Computed values

Compound, Space group, Functional, Result
Ca2AlTiO5, Cc, r2SCAN+U, "electron DOS mass m_de 1.0 m₀; CB effective density of states at room temperature 2.7e+19 per cm³; energy separation to the next conduction band of the same spin 0.50 eV; opposite-spin CB edge relative to the overall CB minimum 0.44 eV; hole effective mass m_p* 8.2 m₀; m*_DOS,h 12 m₀"
Li2OsO4, P-1, r²SCAN, "electron DOS mass m_de 9.0 m₀; CB effective density of states at room temperature 6.8e+20 per cm³; energy separation to the next conduction band of the same spin 0.08 eV; hole effective mass m_p* 11 m₀; m*_DOS,h 12 m₀; effective density of states in the valence band at room temperature 1e+21 per cm³"